Computed values

(110) PdNiAg₂ surface (space group Pmmm, No. 47), 4.6 Å film
functional: PET-OMat-S (machine-learned potential)
surface energy: 1.04 J/m²